Simulation summary

Crystal  Symmetry  System  Theory  Remark  Result
hexagonal NaSrP  P-62m  on the lattice of NaBaP  GGA-PBEsol  -  electron effective mass 0.13 m_e
trigonal ordered Sn0.25Si0.25Ge0.5  P3m1  at 6 GPa  r²SCAN  -  change in volume -7.376 %
tetragonal Ti3NbC2N2  P4mm  on the lattice of Ti3VC2N2  r²SCAN  -  electrons' mean free path at 300 K 4.375 nm
tetragonal Sr3Sc2O6  I4/mmm  +2.4% biaxial strain in the (001) plane, other dimensions held  r²SCAN  -  calculated smallest direct gap 3.070 eV
trigonal Cu2ZrP2  P-3m1  -  HSE  -  formation energy -0.78 eV/atom
orthorhombic ordered HgSe0.75S0.25  Amm2  at 4 GPa  Stillinger-Weber (force field)  -  volume 27.4 Å³/atom
monoclinic CdPSeO2  C2/m  -  r2SCAN+D3(BJ)  -  electron effective mass 0.31 m_e
orthorhombic ordered ScTiSi0.5Ge0.5  Imma  -  PET-OMat-S (machine-learned potential)  -  formation energy -0.70 eV/atom
cubic Pb2AlNbO6  Fm-3m  +3.6% shear strain between [001] and [110]  GGA-PBEsol  without LO-TO splitting  highest zone-center phonon 804 cm-1
monoclinic Sc2V2O7  C2/m  -  PBEsol+SOC  -  magnetic moment 0.18 μB/atom
hexagonal ZnAu2Al  P6_3/mmc  -  PET-OMat-S (machine-learned potential)  -  volume 17.6 Å³/atom
tetragonal ZrInZn2  P4/mmm  -  PET-OMAD-S (machine-learned potential)  -  lowest optical phonon at the zone centre (negative if imaginary) 92.88 cm⁻¹
orthorhombic TiW2Ru  Immm  -  GGA-PBEsol  -  lowest optical phonon at the zone centre (negative if imaginary) 148.9 cm⁻¹; electron-phonon coupling constant λ 0.376; electrons' mean free path at 300 K 9.356 nm
monoclinic AlB3N4  Pm  -0.5% uniaxial strain along [001]  rev-vdW-DF2  -  volume 7.6 Å³/atom
trigonal RbCdInBr6  P312  -  r2SCAN+D3(BJ)-ATM  -  volume 35.9 Å³/atom
orthorhombic Ta4Nb4CoRu  Cmmm  -  LDA  doubtful: it includes the strain energy of another functional's geometry  energy of mixing from Ta2Nb2Ru and Ta2Nb2Co in the I4/mmm structure 22.61 meV/atom
Sn2CN4  Aea2  -  HSE  -  calculated band gap 2.94 eV
hexagonal BaGaSi  P-6m2  -  GGA-PBEsol  -  formation energy -0.51 eV/atom
tetragonal KCaP  P4/nmm  -  PET-MAD-S 1.6 (machine-learned potential)  -  volume 27.0 Å³/atom
Mo2SiGe  Pmmm  -  GGA-PBEsol  -  formation energy 0.03 eV/atom
tetragonal Zn3Ga  I4/mmm  -  PET-OMAD-S (machine-learned potential)  -  volume 14.8 Å³/atom
tetragonal TiGeO4  I-4m2  +2.4% biaxial strain in the (001) plane  PBEsol+SOC  -  hole mass (harmonic mean over directions) 1.709 m_e
orthorhombic Ta2Mn2IrRh3  Fmmm  -  PET-OMat-S (machine-learned potential)  -  shear modulus (Hill average) 111.0 GPa; Young's modulus (Hill average) 279.0 GPa; highest zone-centre vibration of the computed cell 254.8 cm⁻¹; energy of mixing from TaMnIr2 and TaMnRh2 in the P4/mmm structure -5.103 meV/atom; Poisson's ratio (Hill average) 0.256; longitudinal speed of sound in a polycrystal 4.954 km/s
tetragonal LuScCu2O2Te2  P4mm  -  SevenNet-l3i5 (machine-learned potential)  -  formation energy -1.77 eV/atom